V3Ti [Fm-3m], neutral vacant Ti site (Va_Ti), 32-atom cell by LDA -> D(E) averaged from about 0.4 eV below to about 0.4 eV above EF 1.683 states/eV per atom
PbSnPd6Mg4 [C2/m] by SG4 -> D(E) averaged from about 0.4 eV below to about 0.4 eV above EF 0.371 states/eV per atom, enthalpy of mixing ΔH_mix from the P-3m1 end members Mg2Pd3Sn and Mg2Pd3Pb -0.434 meV/atom
CoRu3WSi5 [P4mm], Mn substitutional on Ru (MnRu) (next to 1 Co, 4 Ru, 8 Si and 1 W), 1 in 12 by HSE06 -> D(E) averaged from about 0.4 eV below to about 0.4 eV above EF 0.348 states/eV per atom
La4Si3 [I-43d], neutral vacant Si site (VSi), 28-atom cell by PBEsol -> D(E) averaged from about 0.4 eV below to about 0.4 eV above EF 0.769 states/eV per atom
Zn4PdPt3Ca2 [C222], Ag substitutional on Zn (AgZn) (site 2 of 3), 1 in 12 by LDA -> D(E) averaged from about 0.4 eV below to about 0.4 eV above EF 0.288 states/eV per atom
AlRu2W [Fm-3m], neutral vacant Ru site (VRu), 32-atom cell by PBEsol -> D(E) averaged from about 0.4 eV below to about 0.4 eV above EF 0.868 states/eV per atom
Cs2NaWF6 [Fm-3m], Rb substituting for Cs, 1 in 6 by PBEsol (remark: doubtful: the average over energy may be far from the value at the Fermi level itself, and can even change the other way) -> D(E) averaged from about 0.4 eV below to about 0.4 eV above EF 0.835 states/eV per atom
RhOsBa2O6 [R-3] by r2SCAN -> D(E) averaged from about 0.4 eV below to about 0.4 eV above EF 0.187 states/eV per atom, spin polarisation of the electronic states near the Fermi level 55.12 %, maximum site-projected spin moment 1.866 μ_B
Ni4Pd3PtSi8 [Pm], Al substitutional on Ni (AlNi) (10-fold site), 1 in 8 by r2SCAN -> D(E) averaged from about 0.4 eV below to about 0.4 eV above EF 0.291 states/eV per atom
AgMnSe2 [R3m], Ga substituting for Mn, 1 in 7 by HSE06 (remark: not the ground state) -> D(E) averaged from about 0.4 eV below to about 0.4 eV above EF 0.232 states/eV per atom, spin polarisation of the electronic states near the Fermi level 99.29 %, net spin magnetic moment per cell 24 μ_B, maximum site-projected spin moment 4.201 μ_B
Zr2Hf3CN4 [C2/m], W substitutional on Zr (WZr), 1 in 6 by HISS -> D(E) averaged from about 0.4 eV below to about 0.4 eV above EF 0.248 states/eV per atom
Fe3Ge [Pm-3m], Ag substituting for Ge, 25% Ag by MVS -> D(E) averaged from about 0.4 eV below to about 0.4 eV above EF 0.626 states/eV per atom, spin polarisation of the electronic states near the Fermi level -49.66 %, net spin magnetic moment per cell 31.39 μ_B, maximum site-projected spin moment 2.720 μ_B
RhLa4 [I4_1/amd], Ca substitutional on La (CaLa), 1 in 24 by r2SCAN -> D(E) averaged from about 0.4 eV below to about 0.4 eV above EF 1.158 states/eV per atom
Al2B5N5As2 [R3m] by mBEEF -> D(E) averaged from about 0.4 eV below to about 0.4 eV above EF 0.088 states/eV per atom
HfNb2VO8 [Cmmm] by PBEsol -> D(E) averaged from about 0.4 eV below to about 0.4 eV above EF 0.413 states/eV per atom, spin polarisation of the electronic states near the Fermi level 65.65 %, maximum site-projected spin moment 1.528 μ_B
Zr2Zn3Al3 [Pmmm], Ti substituting for Zr, 1 in 8 by HISS -> D(E) averaged from about 0.4 eV below to about 0.4 eV above EF 0.236 states/eV per atom
CoCr3 [Pm-3n], neutral antisite Co on the Cr sublattice (CoCr), 32-atom cell by PBEsol -> D(E) averaged from about 0.4 eV below to about 0.4 eV above EF 1.369 states/eV per atom, spin polarisation of the electronic states near the Fermi level -1.77 %, net spin magnetic moment per cell 7.964 μ_B, maximum site-projected spin moment 0.640 μ_B
GaPtV6 [Pm-3], neutral vacant Pt site (Va_Pt), 32-atom cell by PBEsol -> D(E) averaged from about 0.4 eV below to about 0.4 eV above EF 1.268 states/eV per atom
InSc2C [R-3m] by PBEsol -> D(E) averaged from about 0.4 eV below to about 0.4 eV above EF 0.563 states/eV per atom
MnAsS4, Si substitutional on As (SiAs) in a sheet, 1 in 6 by PBEsol -> D(E) averaged from about 0.4 eV below to about 0.4 eV above EF 0.248 states/eV per atom, spin polarisation of the electronic states near the Fermi level -54.75 %, net spin magnetic moment per cell 13.01 μ_B, maximum site-projected spin moment 2.326 μ_B
Ba2RuSnO6 [Fm-3m], neutral O vacancy, 30-atom cell by r2SCAN -> D(E) averaged from about 0.4 eV below to about 0.4 eV above EF 0.221 states/eV per atom, spin polarisation of the electronic states near the Fermi level -71.59 %, net spin magnetic moment per cell 6.502 μ_B, maximum site-projected spin moment 1.718 μ_B
Rh5Y2As2 [P4/mmm], Ni substitutional on Rh (NiRh) (14-fold site), 1 in 20 by N12 -> D(E) averaged from about 0.4 eV below to about 0.4 eV above EF 0.547 states/eV per atom
Ni2SeS3 [P-3m1] by rVV10 -> D(E) averaged from about 0.4 eV below to about 0.4 eV above EF 0.460 states/eV per atom, VRH shear modulus G 29.31 GPa, polycrystalline Young's modulus (Hill) 76.15 GPa, C11 172.6 GPa, C12 57.49 GPa, C13 36.01 GPa
HfTa3C2As2 [P3m1], Sn substituting for As (next to 3 Hf and 3 Ta), 1 in 8 by PBEsol -> D(E) averaged from about 0.4 eV below to about 0.4 eV above EF 0.265 states/eV per atom